| formula | space group | case | theory | remark | result |
|---|---|---|---|---|---|
| tetragonal Pb₂ScNbO₆ | P4/mmm | - | PBE | doubtful | hole mass (harmonic mean over directions) 0.479 m_e |
| monoclinic Hf₂ZrGeSi₂N₈ | C2 | -1% strain applied along the [010] axis | vdW-DF-cx | doubtful | hole mass (harmonic mean over directions) 1.317 m_e |
| Pd3Nb2S8 | Pbam | - | PBEsol | - | hole mass (harmonic mean over directions) 0.742 m_e |
| Cd4Se2STe | Pmm2 | - | PBE | doubtful | hole mass (harmonic mean over directions) 0.141 m_e |
| rhombohedral Sc₂InAlO₆ | R3 | in the Sc₂GaAlO₆ lattice | PBEsol | doubtful | hole mass (harmonic mean over directions) 2.540 m_e |
| trigonal Sc₂Ge₂Se₅ | P3̄m1 | - | PBE | - | hole mass (harmonic mean over directions) 0.601 m_e |
| tetragonal MgLaLuO₄ | I4mm | at 6 GPa | PBEsol | doubtful | hole mass (harmonic mean over directions) 2.354 m_e |
| orthorhombic CdZnSSe | Pmm2 | (001)-plane biaxial strain: +0.8% | PBE | - | hole mass (harmonic mean over directions) 0.243 m_e; energy relative to the unstrained cell 0.457 meV/atom; mean in-plane stress, positive in tension 0.459 GPa |
| triclinic ScInSiGeO₇ | P1 | (001)-plane biaxial strain: -2.4% | PBE | - | hole mass (harmonic mean over directions) 1.997 m_e |
| monoclinic PbGe₃Se₄ | Pm | (001)-plane biaxial strain: +1.5% | GLLB-SC | - | hole mass (harmonic mean over directions) 0.629 m_e |
| tetragonal Pb₂ZrTiO₆ | I4/m | - | LDA | - | hole mass (harmonic mean over directions) 0.630 m_e |
| rhombohedral HgZnSn₂O₆ | R3 | (0001)-plane biaxial strain: +1.2% | PBEsol | doubtful | hole mass (harmonic mean over directions) 3.552 m_e |
| monoclinic AuGaCl₄ | C2/m | - | PBE+D3(BJ) | doubtful | hole mass (harmonic mean over directions) 3.354 m_e |
| orthorhombic GeSi₂O₆ | C222 | (100)-plane biaxial strain: +1.2% | PBEsol | doubtful | hole mass (harmonic mean over directions) 2.761 m_e |
| TiSiC2 | P63mc | - | PBE | doubtful | hole mass (harmonic mean over directions) 1.628 m_e |
| α-NaS | P6̄2m | uniaxial [11̄00] strain of -3%, laterally clamped | PBE+D4 | - | hole mass (harmonic mean over directions) 1.034 m_e |
| rhombohedral RbGeI₃ | - | (101̄0)-plane biaxial strain: +1.5% | PBEsol | doubtful: the k-mesh, or the interpolation on it, may be too coarse | hole mass (harmonic mean over directions) 0.054 m_e; energy relative to the unstrained cell 1.399 meV/atom |
| orthorhombic HfTi₃O₈ | C222 | uniaxial [100] strain of +2.25%, laterally clamped | PBEsol | doubtful | hole mass (harmonic mean over directions) 2.365 m_e |
| tetragonal HfSnN₂F₂ | P4̄m2 | - | revPBE | - | hole mass (harmonic mean over directions) 1.783 m_e |
| Ga₂SeS | - | 2D sheet, ε_biax = +1% in plane | r2SCAN | doubtful | hole mass (harmonic mean over directions) 3.117 m_e |
| monoclinic Ag₅Ti₂F₁₃ | C2/m | - | PBE | doubtful | hole mass (harmonic mean over directions) 4.563 m_e |
| YLuTa2O8 | C2 | +2% uniaxial strain along [010] | r2SCAN | - | hole mass (harmonic mean over directions) 1.853 m_e; energy relative to the unstrained cell 2.851 meV/atom; uniaxial stress, positive in tension 4.041 GPa |
| TiPtS4 | P2/m | - | rev-vdW-DF2 | - | hole mass (harmonic mean over directions) 0.487 m_e |
| orthorhombic BaTiSe₂H₂ | Pmm2 | - | GLLB-SC | - | hole mass (harmonic mean over directions) 0.421 m_e |
| h-BN | - | (0001)-plane biaxial strain: +2% | rev-vdW-DF2 | doubtful | hole mass (harmonic mean over directions) 0.965 m_e |
| tetragonal ZnLaScO₄ | I4mm | - | PBEsol | - | hole mass (harmonic mean over directions) 0.705 m_e |
| tetragonal Al₃As₂Sb | I4̄m2 | -1.5% strain applied along the [001] axis | AM05 | - | hole mass (harmonic mean over directions) 0.211 m_e; energy relative to the unstrained cell 1.115 meV/atom; uniaxial stress, positive in tension -0.917 GPa |
| orthorhombic BaSi₆N₈ | Imm2 | - | PBEsol | - | hole mass (harmonic mean over directions) 1.758 m_e |
| Al4PAs2Sb | Pm | - | MS2 | - | hole mass (harmonic mean over directions) 0.319 m_e |
| La2ScGaO6 | Fm-3m | - | LAK | doubtful | hole mass (harmonic mean over directions) 1.055 m_e |
| rhombohedral Li₂NbBiO₆ | R3 | - | LAK | - | hole mass (harmonic mean over directions) 2.013 m_e |
| tetragonal CaBaSn₂O₆ | P4/mmm | - | r2SCAN | doubtful | hole mass (harmonic mean over directions) 1.112 m_e |